At the r2SCAN+U+rVV10 level, CoO2 (C2/m) shows an energy of the lowest non-altermagnetic order relative to the lowest altermagnetic order of -13.3 meV per magnetic atom.
At the r2SCAN level, YCoC (P4$_{2}$/mmc, tetragonal) shows an energy of the lowest non-altermagnetic order relative to the lowest altermagnetic order of -144.9 meV per magnetic atom.